DFT results

Within r2SCAN on r2SCAN+rVV10 geometries, a free-standing (101) film of 4 cation layers cut from polar orthorhombic (Pca21) Hf0.5Zr0.5O2 (polar axis c, Hf and Zr in alternate planes, with 1 × (F⁻ added on the positive face and O replaced by F on the negative face) per 37 Å² cell) (remark: not checked against measurements) is found to have a surface energy (mean of both faces, relative to the crystal and free HF and H2O at 0 K) of 1.02 J/m^2, a relative energy ΔE with the bulk m-phase (P21/c) and isolated HF and H₂O at 0 K as reference states of 643.4 meV per cation, a parent-crystal ΔE vs. bulk monoclinic (P21/c) of 54.6 meV per cation, a reaction energy per pair of surface charges added to the bare film, consuming HF and releasing H₂O (negative = favorable) of -3.722 eV and a vacuum level of the positively polarized surface relative to the negatively polarized surface of -0.94 eV.
a vacuum-separated ZrO₂ (111) slab containing 5 cation planes and constructed from the non-centrosymmetric orthorhombic structure (space group Pca2_1) (polar direction c, strained +3% along both in-plane directions, compensating ions added per 49 Å² cell: 1 OH⁻ on the positive side, 1 H⁺ on the negative side) was studied in PBEsol on r2SCAN+rVV10 geometries (remark: not checked against measurements), where its surface energy (mean of both faces, relative to the equally strained crystal and free H2O at 0 K) equals 1.05 J/m^2, its energy relative to the bulk monoclinic (P21/c) phase without strain and free H2O at 0 K equals 435.5 meV per cation, its energy of the equally strained parent crystal relative to the unstrained bulk monoclinic (P21/c) phase equals 118.1 meV per cation and its formation energy per pair of surface charges from the clean film and H₂O (negative when energetically favoured) equals -1.472 eV.
Within r2SCAN+rVV10, an antipolar o-HfO₂ (211) film (Pbca, freestanding, 5 cation layers thick) (hkl relative to a 10.0 Å × 5.2 Å × 5.0 Å cell, unpassivated) (remark: not checked against measurements) is found to have a surface energy (mean of both faces) of 1.64 J/m^2, a relative energy ΔE referenced to monoclinic P21/c bulk of 481.6 meV per cation, a parent-crystal ΔE vs. bulk monoclinic (P21/c) of 24.0 meV per cation and a magnitude of the vacuum-level offset between the two faces of 0.00 eV.